Calculated properties

| Crystal | Space group | Method | Result |
|---|---|---|---|
| Sn₃ZnAu₄Sr₂ | #115 | r²SCAN | Zn quadrupolar coupling constant CQ (absolute value) 3.39 MHz; maximum zinc nuclear quadrupole resonance (NQR) frequency 1.02 MHz |
| C₅H₉N₃ | #19 | r2SCAN+rVV10 shifted to the HSE06 gap | n∞ 1.71; ε∞ 2.91; n at 589 nm 1.74; long-wavelength Δn 0.113; birefringence at 589 nm 0.120; νd 34 |
| PuPdSrO₆ | #163 | r²SCAN | net spin moment 0.00 μB/atom |
| MgGa2Al2 | C2/c | r²SCAN | real permittivity ε′ at 633 nm -49; imaginary part of the dielectric constant at a wavelength of 633 nm 26 |